[DFT (r2SCAN)] Al1 Ge3 Mo2 in No. 5: ρ = 8.07 g cm⁻³, energy relative to competing phases = 44 meV per atom, E_coh = 4.58 eV/atom, DOS(E_F) = 0.52 per eV per atom
[r2SCAN+rVV10] Ge1 Hf1 Te1 in No. 129: K_0 = 51 GPa